tetragonal GaAlSb$_{2}$ (P-4m2) was studied in DFT-r2SCAN, where its average volume per atom equals 29.2 A^3/atom.
Experimentally, Si (Fd-3m) has a surface energy of 1.81 J/m² (single crystal, (110) face, double cantilever beam). Within SCC-DFTB (tight binding), the (110) surface of β-tin silicon (10.2 Å thin film) is found to have a specific surface energy of 1.10 J/m^2.